Simulation summary

* ordered WS₀.₅Se₁.₅ [P3m1, trigonal], neutral W monovacancy (site 1 of 4), 48-atom host supercell: HSE (remark: doubtful: a hybrid seldom loses a moment, so this one has probably kept a false state from its start) calculated gap between the highest occupied and lowest unoccupied levels 0.000 eV, total magnetization of the cell 0.000 μ_B, largest on-site spin moment 0.186 μ_B
* AuGaBrI₃ [P1, triclinic], two-dimensional (2D) nanosheet, number of layers: 1: LDA (remark: doubtful) CBM depth below vacuum 4.24 eV
* Sc4AlN3 [P63/mmc]: HSE12s bulk elastic modulus 153 GPa
* Sr₂TiPtO₆ [I4/m, tetragonal], Ga-for-Pt substitution, substituted fraction x = 1/4: r²SCAN a 5.519 Å, length of lattice vector c 7.893 Å, doped-site bond distance d_avg, averaged over the 6 nearest neighbours 1.990 Å, per-atom volume change ΔV/V0 -0.586 %
* LaLuW₂O₈ [C2, monoclinic]: r²SCAN formation energy referenced to the C2/c phases of LuWO₄ and LaWO₄ 11.98 meV per atom
* Sr2Mg2SiGe [P4mm], neutral N interstitial, 24-atom cell, from the pure elements: SevenNet-0 (machine-learned potential) formation energy -0.53 eV
* T-yttrium orthoniobate, (001) surface, t_film = 10.9 Å: r²SCAN γ_surf 1.00 J m-2
* Sc₂Pt₃CuSi₄ [P4̄m2, tetragonal]: rev-vdW-DF2 DOS near EF (about ±0.4 eV) 0.454 states/eV per atom
* Ge₂Si [P3̄m1, trigonal]: GLLB-SC calculated minimum direct energy gap 0.731 eV
* HfPt₂S₂Se₄ [C2/m, monoclinic], two-dimensional (2D) nanosheet, thickness of 2 layers: HSE06+D3 ionization energy 6.00 eV
* Ir₃Cu₄Al₃ [P2/m, monoclinic]: HSE calculated bandgap 0.00 eV
* Sc2CoIn [P4/mmm]: N12 magnetic moment 0.16 μB per atom
* Ru2CuAl3 [Cmmm]: MACE-MPA-0 (machine-learned potential) average volume per atom 13.4 Å3/atom
* Nb₄WC₂N₃ [P6̄m2, hexagonal], neutral W monovacancy, 40-atom cell, chemical potentials of the pure elements: PET-OMat-S (machine-learned potential) formation energy 2.36 eV
* CrTe₂I [C2/m, monoclinic]: rVV10 magnetic moment 0.75 μB per atom
* YNiSn [P6̄2m, hexagonal], (101̄0) surface, t_film = 18.7 Å: GGA-PBEsol γ_surf 1.55 J m-2
* MgCdZn2O4 [Cmmm], neutral Mg-on-Cd antisite, 32-atom cell: DD-r²SCANH calculated widest gap in the density of states around EF 3.501 eV, calculated gap between the highest occupied and lowest unoccupied levels 3.501 eV
* MgS [P42/mnm], (100) surface, 10.2 Å film: GGA-PBEsol calculated bandgap 3.42 eV
* ordered Si₀.₅Ge₀.₁Sn₀.₄ [Imm2, orthorhombic]: optPBE-vdW calculated gap between the highest occupied and lowest unoccupied levels 0.024 eV
* VAu₃ [P4/nmm, tetragonal]: GGA-PBEsol lowest zone-center optical phonon frequency (negative if imaginary) 49.59 cm-1
* Ti₃Cr₂Si₃ [P6₃/mcm, hexagonal], neutral interstitial H, 32-atom cell, chemical potentials of the pure elements: WC (remark: doubtful: it includes the strain energy of another functional's geometry) formation energy -0.65 eV
* cubic Laves phase NbCo₂, Cr-for-Co substitution, substituted fraction x = 1/16: r²SCAN a 6.691 Å, doped-site bond distance d_avg, averaged over the 6 nearest neighbours 2.318 Å, per-atom volume change ΔV/V0 0.723 %
* Sc₂PtPdGa₄, (010) slab, thickness t ≈ 8 Å (ordered-cell indices), Al substitution at the outermost Ga sites: HISS calculated bandgap 0.00 eV
* Ti₃V [Cmcm, orthorhombic], (110) surface, t_film = 10.8 Å: r²SCAN nearest-neighbor distance averaged over all atoms 2.660 Å, slab thickness between the outermost nuclei 9.503 Å, minimum distance between any two atoms 2.611 Å
* Mg₂MoWSe₈ [P2, monoclinic]: AM05 DOS near EF (about ±0.4 eV) 0.389 states/eV per atom, formation energy referenced to the P2/c phases of MgMoSe₄ and MgWSe₄ -0.164 meV per atom
* HfTaSe₃Te [P3m1, trigonal], I-for-Te substitution, substituted fraction x = 1/4: HSE06+D3(BJ) DOS near EF (about ±0.4 eV) 0.260 states/eV per atom
* LaZn₄ [Cmcm, orthorhombic], (110) surface, t_film = 10.6 Å: HISS (remark: doubtful: it includes the strain energy of another functional's geometry) γ_surf 1.06 J m-2
* ordered Sc₃Ga₀.₂₅Al₀.₇₅ [P4/mmm, tetragonal], neutral Al monovacancy (site 2 of 2), 32-atom cell, chemical potentials of the pure elements: PET-MAD-S 1.6 (machine-learned potential) formation energy 2.87 eV
* Sc5BiSe4 [Immm], neutral Sc vacancy (site 2 of 3), 30-atom cell, from the pure elements: SevenNet-0 (machine-learned potential) formation energy 0.65 eV
* La3Ni8Au [Cm], neutral La vacancy (next to 3 Au, 1 La and 12 Ni), 36-atom cell: HSE (remark: doubtful: a label or description may not fit the structure that was computed) DOS near EF (about ±0.4 eV) 0.472 states/eV per atom
* Pt₂Ni₃ [I4/mmm, tetragonal], (110) surface, t_film = 5.7 Å: HSE (remark: doubtful: it includes the strain energy of another functional's geometry) γ_surf 1.76 J m-2
* In4GaB2As7 [Imm2], neutral B vacancy, 28-atom cell: HSE calculated gap between the highest occupied and lowest unoccupied levels 0.000 eV